Task: estimate the transition-state theory on rev-vdW-DF2//r2SCAN+rVV10 result for the reaction N-H* + HfCl4 → N-HfCl3* + HCl at a full inhibitor layer of octylphosphonic acid (bound by OctPO3H2 + NH2* → PC8H18O3* + NH3; 4.3 per nm²), less one molecule per cell, on amorphous Si$_{3}$N$_{4}$ with surface densities of 4.3 NH$_{2}$ and 4.3 NH per nm² (1.16 nm² cell, gas at 10 Pa) (remark: not checked against measurements; its edge-sharing tetrahedra may be unusually reactive; one patch of a glass that a learned potential made; the reference layer relaxed to a lower form; the slab has a lower form; with estimated vibrations).
Answer: log10 of the rate constant of the reaction from the adsorbed state in s⁻¹ (250 °C) -4.7